Simulation summary

formula, space group, system, functional, minimum Ni–Ni nearest-neighbor distance [angstrom], minimum Ni–Al nearest-neighbor distance [angstrom], minimum Al–Al nearest-neighbor distance [angstrom]
Ni₂Al₃, "P-3m1, No. 164", "random vacancies on the Al sublattice, 5% of Al sites, equivalent to 3.0 per 100 total lattice sites", GGA-PBEsol, 2.47, 2.33, 2.67